{"formula": "amorphous In-Ga-Zn oxide (In:Ga:Zn = 1:1:2)", "case": "O atom (bonded to 1 Ga and 3 Zn; 3.33 Å from the defect) at an O vacancy (charge 0; the missing O was bonded to 2 Ga and 1 Zn; nearest metals Ga at 1.5 Å, Ga at 1.7 Å, Zn at 2.0 Å, Zn at 3.5 Å and Ga at 3.6 Å)", "xc": "HSE06 on r2SCAN geometries", "remark": "such values missed their lab check; a learned potential made the glass", "C_Q(¹⁷O) [MHz]": -2.99}
{"formula": "Ga-Zn-O in the amorphous phase (Ga:Zn at. ratio 1:1)", "case": "O atom (neighbours Ga at 1.94 Å (which has 4 O), Zn at 2.01 Å (4 O), Zn at 2.04 Å (4 O), Ga at 2.14 Å (4 O); 2.61 Å from the defect) at an O vacancy (charge 0; the missing O was bonded to 3 Ga; nearest metals Ga at 1.6 Å, Ga at 1.7 Å, Ga at 2.4 Å, Zn at 3.0 Å and Zn at 3.4 Å)", "xc": "r2SCAN", "remark": "such values missed their lab check; a learned potential made the glass", "C_Q(¹⁷O) [MHz]": 1.51, "asymmetry parameter of the nuclear quadrupole interaction": 0.29}